First-principles data

1. Bi₄PtPd₂ in R3̄m, rhombohedral: DFT-r2SCAN plasma frequency 6.15 eV, rms Fermi velocity 8.62 ×10⁵ m/s, resistivity times mean free path 12.0 ×10⁻¹⁶ Ω m², lowest plasma frequency 5.66 eV, highest plasma frequency 6.38 eV, resistivity times mean free path along best axis 11.1 ×10⁻¹⁶ Ω m²
2. Pd₈BaP₂ in C2/m, monoclinic: DFT-r2SCAN plasma frequency 3.55 eV, rms Fermi velocity 4.85 ×10⁵ m/s, resistivity times mean free path 20.1 ×10⁻¹⁶ Ω m², lowest plasma frequency 2.53 eV, highest plasma frequency 4.26 eV, resistivity times mean free path along best axis 15.2 ×10⁻¹⁶ Ω m²
3. InPd₉Y₂ in P4/mmm, tetragonal: DFT-r2SCAN plasma frequency 3.38 eV, rms Fermi velocity 3.86 ×10⁵ m/s, resistivity times mean free path 20.8 ×10⁻¹⁶ Ω m², lowest plasma frequency 2.33 eV, highest plasma frequency 3.79 eV, resistivity times mean free path along best axis 17.4 ×10⁻¹⁶ Ω m²
4. SbAs₃ in R3m, rhombohedral: r2SCAN+rVV10 plasma frequency 2.31 eV, rms Fermi velocity 7.37 ×10⁵ m/s, resistivity times mean free path 70.7 ×10⁻¹⁶ Ω m², lowest plasma frequency 2.27 eV, highest plasma frequency 2.40 eV, resistivity times mean free path along best axis 63.2 ×10⁻¹⁶ Ω m²
5. Ga₂NiY₅ in Pbam, orthorhombic: DFT-r2SCAN plasma frequency 1.86 eV, rms Fermi velocity 2.09 ×10⁵ m/s, resistivity times mean free path 31.6 ×10⁻¹⁶ Ω m², lowest plasma frequency 1.36 eV, highest plasma frequency 2.19 eV, resistivity times mean free path along best axis 23.9 ×10⁻¹⁶ Ω m²
6. RhPd2PtSn2 in Pmc21: DFT-r2SCAN plasma frequency 2.97 eV, rms Fermi velocity 4.97 ×10⁵ m/s, resistivity times mean free path 29.6 ×10⁻¹⁶ Ω m², lowest plasma frequency 2.36 eV, highest plasma frequency 3.74 eV, resistivity times mean free path along best axis 19.0 ×10⁻¹⁶ Ω m²
7. Zn₃Ti₂Zr₃ in Immm, orthorhombic: DFT-r2SCAN plasma frequency 2.60 eV, rms Fermi velocity 2.87 ×10⁵ m/s, resistivity times mean free path 21.9 ×10⁻¹⁶ Ω m², lowest plasma frequency 1.43 eV, highest plasma frequency 3.13 eV, resistivity times mean free path along best axis 15.1 ×10⁻¹⁶ Ω m²
8. Ta2Ru5Rh in Pbam: DFT-r2SCAN plasma frequency 5.91 eV, rms Fermi velocity 4.45 ×10⁵ m/s, resistivity times mean free path 6.89 ×10⁻¹⁶ Ω m², lowest plasma frequency 5.55 eV, highest plasma frequency 6.43 eV, resistivity times mean free path along best axis 5.84 ×10⁻¹⁶ Ω m²
9. IrPdAgO₄ in Imma, orthorhombic: DFT-r2SCAN plasma frequency 1.24 eV, rms Fermi velocity 1.49 ×10⁵ m/s, resistivity times mean free path 53.2 ×10⁻¹⁶ Ω m², lowest plasma frequency 0.65 eV, highest plasma frequency 1.49 eV, resistivity times mean free path along best axis 37.3 ×10⁻¹⁶ Ω m²
10. Ga₃Zn₄PtSr₂ in P4̄m2, tetragonal: DFT-r2SCAN plasma frequency 4.96 eV, rms Fermi velocity 7.44 ×10⁵ m/s, resistivity times mean free path 15.4 ×10⁻¹⁶ Ω m², lowest plasma frequency 3.38 eV, highest plasma frequency 5.58 eV, resistivity times mean free path along best axis 12.2 ×10⁻¹⁶ Ω m²
11. LaCa₃Te₄ in I4/mmm, tetragonal: r2SCAN+rVV10 plasma frequency 2.96 eV, rms Fermi velocity 6.17 ×10⁵ m/s, resistivity times mean free path 35.0 ×10⁻¹⁶ Ω m², lowest plasma frequency 2.67 eV, highest plasma frequency 3.09 eV, resistivity times mean free path along best axis 32.2 ×10⁻¹⁶ Ω m²
12. Sn₂AuPd₃ in P3̄m1, trigonal: DFT-r2SCAN plasma frequency 6.17 eV, rms Fermi velocity 7.89 ×10⁵ m/s, resistivity times mean free path 11.7 ×10⁻¹⁶ Ω m², lowest plasma frequency 5.19 eV, highest plasma frequency 6.61 eV, resistivity times mean free path along best axis 10.3 ×10⁻¹⁶ Ω m²
13. Al₆Ru₅Mg in Immm, orthorhombic: DFT-r2SCAN plasma frequency 3.75 eV, rms Fermi velocity 5.89 ×10⁵ m/s, resistivity times mean free path 21.7 ×10⁻¹⁶ Ω m², lowest plasma frequency 3.02 eV, highest plasma frequency 4.58 eV, resistivity times mean free path along best axis 16.7 ×10⁻¹⁶ Ω m²
14. Ga₉Co₃Tb₂ in Cmcm, orthorhombic: DFT-r2SCAN plasma frequency 2.92 eV, rms Fermi velocity 3.74 ×10⁵ m/s, resistivity times mean free path 23.3 ×10⁻¹⁶ Ω m², lowest plasma frequency 2.34 eV, highest plasma frequency 3.23 eV, resistivity times mean free path along best axis 19.4 ×10⁻¹⁶ Ω m²
15. In₆ZnK in P4/mmm, tetragonal: DFT-r2SCAN plasma frequency 3.86 eV, rms Fermi velocity 8.26 ×10⁵ m/s, resistivity times mean free path 29.8 ×10⁻¹⁶ Ω m², lowest plasma frequency 2.75 eV, highest plasma frequency 4.31 eV, resistivity times mean free path along best axis 24.9 ×10⁻¹⁶ Ω m²
16. Sc2ZnP in Amm2: DFT-r2SCAN plasma frequency 3.37 eV, rms Fermi velocity 3.63 ×10⁵ m/s, resistivity times mean free path 16.1 ×10⁻¹⁶ Ω m², lowest plasma frequency 2.52 eV, highest plasma frequency 4.43 eV, resistivity times mean free path along best axis 9.33 ×10⁻¹⁶ Ω m²